DFT results

TaN [P-62m], dissolved V, rich limits set by the pure elements or spontaneous vacancies, ignoring other compounds; PBEsol on r²SCAN geometries (remark: the same calculation in r2SCAN missed its lab check; may not be converged with the cell's size; this route is in doubt); equilibrium activation energy for diffusion by the Ta vacancy mechanism, relative to its most stable site (Ta-rich limit): 6.99 eV; equilibrium activation energy Q for diffusion via Ta vacancies in the N-rich limit, measured from its lowest-energy site: 4.30 eV